| Formula | Space group | Case | Theory | Remark | Result |
|---|---|---|---|---|---|
| AgLaSrTe$_2$S | Cmcm, no. 63 | - | HSE06 with spin–orbit coupling | - | 900 K thermoelectric power (TEP) without doping -34 μV/K |
| Gd$_7$O$_{12}$ | R$\bar{3}$, no. 148 | T = 300 K | r2SCAN | - | median free path ℓ of the phonons that carry heat 25 nm; median v$_g$ of heat-carrying phonons 2.6 km s⁻¹; median τ of heat-carrying phonons 8.3 ps |
| RbSF$_5$ | Pnma, no. 62 | - | r2SCAN | - | ε$_{inf}$ 2.07; ionic dielectric constant 4.50; optical refractive index 1.44; optical birefringence 0.094; reflectivity below the band gap 0.033; α$_{el}$ 7.24 Å³ per formula unit |
| MoZnMgO$_4$ | Imma, no. 74 | - | r2SCAN+U | has imaginary modes; without LO-TO splitting | highest-frequency Γ mode without LO–TO splitting 694 cm^-1 |